Computed values

Q: What does PBEsol give for InAlO3 (R32) ((10-10) in-plane biaxial strain of +1%)?
A: The elastic strain energy is 1.794 meV per atom and the half-trace of the in-plane stress tensor (compression negative) is 3.075 GPa.

Task: estimate the r²SCAN+D3(BJ) result for GeSnS3Se (P3m1) (-4.5% (0001) biaxial strain, out-of-plane dimension fixed).
Answer: elastic strain energy 55.53 meV per atom and half-trace of the in-plane stress tensor (compression negative) -9.760 GPa